isolated Sb adatom on Rh(111) at an A step (square microfacet) / r2SCAN+rVV10 (remark: this method missed its lab check on barriers; the slab's magnetism may be an artefact) / upper-terrace diffusion barrier (hopping): 0.235 eV / step-edge diffusion barrier (hopping along the step's foot): 0.555 eV / descent saddle-point energy for the hop mechanism, relative to the upper-edge adsorption site: 0.569 eV / step-edge (Ehrlich–Schwoebel) barrier for interlayer hopping, descent saddle minus terrace saddle: 0.482 eV / step-down diffusion barrier via atomic exchange, relative to the upper-edge site: 0.615 eV / ESB for descent by exchange (descent transition state relative to terrace transition state): 0.528 eV
single Sn adatom at a close-packed step of Pt(100) / RPBE (remark: the same calculation in r2SCAN+rVV10 missed its lab check on barriers) / upper-terrace diffusion barrier (hopping): 0.704 eV / step-edge diffusion barrier (hopping along the step's foot): 0.414 eV / descent saddle-point energy for the hop mechanism, relative to the upper-edge adsorption site: 0.787 eV / step-edge (Ehrlich–Schwoebel) barrier for interlayer hopping, descent saddle minus terrace saddle: 0.185 eV / step-down diffusion barrier via atomic exchange, relative to the upper-edge site: 0.899 eV / ESB for descent by exchange (descent transition state relative to terrace transition state): 0.298 eV
a single Ta adatom at an A step (with a square microfacet) of Cu(111) / PBEsol (remark: the same calculation in r2SCAN+rVV10 missed its lab check on barriers; the adatom is metastable, as it's lower once it enters or rearranges the surface; functionals disagree on its spin) / upper-terrace diffusion barrier (hopping): 0.086 eV / step-edge diffusion barrier (hopping along the step's foot): 0.342 eV / descent saddle-point energy for the hop mechanism, relative to the upper-edge adsorption site: 1.217 eV / step-edge (Ehrlich–Schwoebel) barrier for interlayer hopping, descent saddle minus terrace saddle: 1.164 eV / step-down diffusion barrier via atomic exchange, relative to the upper-edge site: 0.004 eV / ESB for descent by exchange (descent transition state relative to terrace transition state): -0.048 eV